Crystal	Space group	System	Functional	Remark	Result
Al2B3N3P2	Cm	at 5 GPa	SevenNet-0 (machine-learned potential)	-	volume 9.5 Å³/atom
Sn2TiSiO8	I-4m2	-	revPBE	-	calculated band gap 2.08 eV
K5NaSe3	P-62m	-	PBE	-	hole mass (harmonic mean over directions) 1.580 m_e
Hf4Zr3N7	R-3m	-1% uniaxial deformation along [0001]	MACE-MPA-0 (machine-learned potential)	-	energy relative to the unstrained cell 1.020 meV/atom; uniaxial stress, positive in tension -2.764 GPa
GaAl2P3	Cmc2_1	Cmc21 ordered phase, 33% dissimilar pairs	r2SCAN	doubtful: it includes the strain energy of another functional's geometry	energy relative to the Cm order -0.518 meV/atom
GaAl2BN4	P-6m2	under 4 GPa	HSE06+D3(BJ)	-	calculated smallest direct gap 3.274 eV
CdAl	Pm-3m	-	PET-MAD-S 1.6 (machine-learned potential)	-	energy relative to the Fd-3m structure 22.04 meV/atom
c-BN	-	-	GFN1-xTB (tight binding)	-	hole mass (harmonic mean over directions) 0.743 m_e
Sb2Te2Se	-	2D sheet	r2SCAN+D4	-	electron affinity 4.01 eV
Gd3PtAu2In	Pnma	-	PBE+U	-	magnetic moment 3.14 μB/atom
Fe3Co2Ni7	Pmmm	-3% equibiaxial strain in (001)	MACE-MPA-0 (machine-learned potential)	-	energy relative to the unstrained cell 19.34 meV/atom; mean in-plane stress, positive in tension -9.997 GPa
Lu2CrGa8	P4/mmm	-	PBE	-	lattice constant a 4.216 Å; lattice constant c 11.32 Å